| Formula | Symmetry | Method | Result |
|---|---|---|---|
| Ta6Nb5Al | Immm | r2SCAN meta-GGA | N(EF) including spin-orbit coupling 1.15 per eV per atom; SOC-corrected cohesive energy 6.74 eV/atom |
| CeAgNa2Br6 | C2, #5 | r2SCAN+U | onset of opposite-spin states below the top of the valence band 0.68 eV; energy of the other spin channel's band edge above the conduction band minimum 0.86 eV |
| CuPd6Co | C2/m, #12 | r2SCAN meta-GGA | magnetic moment at the Co site 2.38 μB |
| strontium selenite | Pnma, #62 | HSE06 hybrid DFT | theoretical Eg^dir 5.41 eV; theoretical band gap in the presence of spin-orbit coupling 5.31 eV |
| ZrCoGa | P-62m | r2SCAN meta-GGA | electronic density of states at the Fermi level N(EF) 0.60 per eV per atom |
| In2Ag3Y | C2/m, #12 | r2SCAN meta-GGA | worst-axis ρ0λ 31.0 ×10⁻¹⁶ Ω m² |
| CoBiSe | P213, #198 | r2SCAN shifted to the HSE06 gap | long-wavelength refractive index 5.05; electronic part of the relative permittivity (εel) 25.5; refractive index at 589 nm 4.86; energy at which direct absorption first reaches 1 per micrometre 0.94 eV; theoretical onset–gap separation (E_onset − E_gap) 0.11 eV; energy at which direct absorption first reaches 10 per micrometre 1.17 eV |
| Sc4Hf3O12 | P-1 | r2SCAN meta-GGA | mean Bader basin volume V_Bader of Sc 8.5 Å³; mean Bader basin volume V_Bader of Hf 10.0 Å³; mean Bader basin volume V_Bader of O 13.1 Å³ |
| BaRuZn2Ge | P4/mmm | r2SCAN meta-GGA | volume-normalised absorption cross-section of a small spherical particle in water over 400–700 nm 10 μm²/μm³; volume-normalised absorption cross-section of a small spherical particle in water over 700–1350 nm 3.0 μm²/μm³ |
| Fe7O8 | P-1, #2 | r2SCAN+U | Pugh's ratio B/G 2.26; longitudinal wave velocity 6.75 km s⁻¹; transverse elastic wave velocity vt 3.56 km s⁻¹; average elastic wave velocity vm 3.98 km s⁻¹; characteristic Debye temperature Θ 541 K; minimum phonon thermal conductivity 1.6 W/(m·K) |
| Cu3Rh2Sr | Cmcm, #63 | r2SCAN meta-GGA | distance between the nearest rhodium and copper atoms 2.51 Å; Cu–Cu nearest-neighbor distance 2.54 Å; distance between the nearest strontium and copper atoms 3.03 Å |
| C6H12BO4N2Br | P1, #1 | r2SCAN+rVV10 | density-of-states mass of conduction electrons 4.5 m_0; Nc at 300 K 2.4e+20 cm^-3; energy separation between the two lowest conduction bands 0.16 eV; mh* 38 m_0; hole DOS effective mass 24 m_0; NV (300 K) 3e+21 cm^-3 |